Simulation summary

Task: estimate the LDA result for Pt2SSe3 [P3m1] (remark: doubtful: it includes the strain energy of another functional's geometry).
Answer: energy relative to the P-3m1 ordering with 25% unlike pairs -1.294 meV/atom

Q: What does r²SCAN give for ZrMoN2 [Pmma] (remark: doubtful: it includes the strain energy of another functional's geometry)?
A: The energy relative to the P-3m1 ordering with 25% unlike pairs is -76.84 meV/atom.